At the GAM level, the (010) surface of In3GaPSb3 (Cm) (6.6 Å film) shows a conduction band minimum below the vacuum level of 4.25 eV.

According to PBEsol, the (11-20) facet of magnesium carbodiimide (MgCN₂) (R-3m) (4.9 Å film) has a conduction band minimum below the vacuum level of 1.95 eV.

According to HSE06@PBE, the LaSO(110) surface (Cmce) (8.0 Å film) has a conduction band minimum below the vacuum level of 1.36 eV.

At the PBEsol level, the Rb₂HOBr(010) surface (P2₁/m) (11.0 Å film) shows a conduction band minimum below the vacuum level of 1.46 eV.

At the r2SCAN level, the (100) facet of beryllium zinc sulfide BeZnS₂ (Pna2₁) (9.3 Å film) shows a conduction band minimum below the vacuum level of 2.70 eV.

According to WC, the (010) surface of MgCd3HgTe5 (Cm) (9.2 Å film) has a conduction band minimum below the vacuum level of 3.91 eV.

At the HSE06 level, a thin film exposing the (001) face of lead fluoride PbF₃ (about 9 Å thick, with Cl for the outermost F) shows a conduction band minimum below the vacuum level of 5.18 eV.

According to LAK, the trirutile MgBi₂O₆(001) surface (19.6 Å film) has a conduction band minimum below the vacuum level of 6.31 eV.

According to HSE06, the (010) surface of Mg2Cd3S5 (Imm2) (10.2 Å film) has a conduction band minimum below the vacuum level of 3.56 eV.

According to HSE06, the (010) facet of magnesium beryllium selenide MgBe₂Se₃ (Cc) (17.3 Å film) has a conduction band minimum below the vacuum level of 2.78 eV.

According to PBEsol, the ordered Ga₀.₆Al₀.₄Sb(100) surface (C2) (4.8 Å film) has a conduction band minimum below the vacuum level of 4.39 eV.

At the HSE06 level, the (001) surface of SrCrO4 (I41/a) (12.3 Å film) shows a conduction band minimum below the vacuum level of 4.12 eV.

According to LDA, the (11-20) facet of mercury lead oxide HgPbO₃ (R-3) (8.7 Å film) has a conduction band minimum below the vacuum level of 6.64 eV.

According to HSE06, the (010) surface of MgCd2STe2 (Cm) (4.4 Å film) has a conduction band minimum below the vacuum level of 3.10 eV.

According to PBEsol, the (100) surface of stannite Cu2HgGeS4 (I-42m) (5.5 Å film) has a conduction band minimum below the vacuum level of 4.74 eV.

At the r2SCAN+D4 level, the Ruddlesden-Popper Rb₃Cd₂Cl₇(001) surface (13.1 Å film) shows a conduction band minimum below the vacuum level of 3.09 eV.

According to LDA, the HgZn₄S₂Te₃(11-20) surface (R3m) (8.3 Å film) has a conduction band minimum below the vacuum level of 3.82 eV.

At the r2SCAN level, the (100) facet of francium sodium phosphide FrNa₂P (Pmmn) (7.4 Å film) shows a conduction band minimum below the vacuum level of 2.58 eV.

At the r2SCAN+D3(BJ) level, a two-dimensional (2D) nanosheet of thallium gold oxide TlAu₃O₆ (C2/m) (1 layer) shows a conduction band minimum below the vacuum level of 4.78 eV.

At the LDA level, the KNaPH(11-20) surface (P3m1) (7.4 Å film) shows a conduction band minimum below the vacuum level of 2.53 eV.

In experiments on SnO (P4/nmm), the electron affinity is 3.8 eV (printed film about 4 nm thick, UPS). At the LDA level, a two-dimensional (2D) nanosheet of alpha-tin(II) oxide (P4/nmm) (2 layers) shows a conduction band minimum below the vacuum level of 3.95 eV.

According to r2SCAN, the (001) facet of potassium monouranate (K₂UO₄) (I4/mmm) (19.8 Å film) has a conduction band minimum below the vacuum level of 1.99 eV.

According to HISS, a sheet of HgI2 (I41/amd) (1 layer) has a conduction band minimum below the vacuum level of 4.10 eV.

At the HSE06 level, the (11-20) surface of Zn3S2Te (P3m1) (4.0 Å film) shows a conduction band minimum below the vacuum level of 2.78 eV.

According to r2SCAN, the (11-20) surface of InGaF6 (R-3) (10.3 Å film) has a conduction band minimum below the vacuum level of 5.95 eV.

According to HSE06@PBE, the orthorhombic KCNS(010) surface (13.1 Å film) has a conduction band minimum below the vacuum level of 1.35 eV.

According to r2SCAN, the Al₃BN₂P₂(11-20) surface (P3m1) (4.9 Å film) has a conduction band minimum below the vacuum level of 3.71 eV.

At the r2SCAN level, a sheet of ZrSnS2Se2 (Cm) (2 layers) (remark: doubtful) shows a conduction band minimum below the vacuum level of 6.30 eV.

At the r2SCAN level, the (11-20) facet of sodium thallium chromium chloride NaTl₂CrCl₆ (P-3m1) (10.3 Å film) shows a conduction band minimum below the vacuum level of 4.48 eV.

According to r2SCAN, the (11-20) facet of zinc molybdenum nitride ZnMoN₂ (P6₃/mmc) (4.3 Å film) has a conduction band minimum below the vacuum level of 4.08 eV.

According to PBEsol, the Ca₂Cu₂AsSb(11-20) surface (P-6m2) (4.3 Å film) has a conduction band minimum below the vacuum level of 3.15 eV.

At the HISS level, a two-dimensional (2D) nanosheet of InGaSeTe (remark: doubtful) shows a conduction band minimum below the vacuum level of 4.45 eV.